{"formula": "Ag3 As1 Ca3 Sb2", "sg": "P-62m", "case": "(10-10) face, 19.0-Å-thick slab", "xc": "r²SCAN+D3(BJ)", "remark": "doubtful: it includes the strain energy of another functional's geometry", "surface energy [J m⁻²]": 1.1}
{"formula": "Au1 Cu4", "sg": "I4/m", "case": "(110) face, 12.4-Å-thick slab", "observed": "Cu0.8Au0.2 (alloy): mean surface energy 1.16 J/m² (1123 K)", "xc": "HSE06", "remark": "doubtful: it includes the strain energy of another functional's geometry", "surface energy [J m⁻²]": 1.4}
{"formula": "As7 Ga4 In3", "sg": "R3", "xc": "r2SCAN", "length of lattice vector a [Å]": 10.95, "lattice constant c [Å]": 10.14}
{"formula": "Cl2 H3 Rb5", "sg": "C2/m", "case": "(100) face, 6.2-Å-thick slab", "xc": "r²SCAN+D3(BJ)-ATM+SOC", "ionization energy [eV]": 3.6}
{"formula": "Hf1 N2 Nb1", "sg": "P-6m2", "case": "Nb_Hf⁰ (site 1 of 2), 48-atom supercell", "xc": "PBEsol", "density of states within about 0.4 eV of the Fermi energy [states/eV per atom]": 0.304}
{"formula": "Ga2 N1 P1", "sg": "Pmc2₁", "case": "(110) face, 9.1-Å-thick slab", "xc": "LDA", "E_vac − E_CBM [eV]": 4.3}
{"formula": "Mg5SSe4", "sg": "Immm", "case": "(010) surface, 8.1 Å film", "xc": "r2SCAN", "ionization energy [eV]": 5.5}
{"formula": "O4 Rh1 Sb1", "sg": "I4₁md", "xc": "r2SCAN", "length of lattice vector a [Å]": 6.553, "lattice constant c [Å]": 6.245, "theoretical density [g/cc]": 7.150, "average nearest-neighbor distance [Å]": 1.984, "minimum atomic pair distance r_min [Å]": 1.966}
{"formula": "La3Al3Si", "sg": "Imm2", "case": "(010) surface, 8.8 Å film", "xc": "r2SCAN", "surface energy [J m⁻²]": 1.2}
{"formula": "Al3 Co2 Ru1", "sg": "P4/mmm", "case": "(110) face, 6.1-Å-thick slab", "xc": "HSE12", "remark": "doubtful: the cells may be in different spin or electronic states, so their differences needn't come from the stated change", "WF [eV]": 4.7}
{"formula": "Au1 Mo1 Ti2", "sg": "Fm-3m", "case": "(110) face, 6.7-Å-thick slab", "xc": "PBEsol", "surface energy [J m⁻²]": 2.2}
{"formula": "Ge1 P1 Pd2 Sr1", "sg": "I4mm", "case": "Li_Pd, sublattice concentration 1/10", "xc": "HSE06", "ΔE_sub [eV]": 0.2}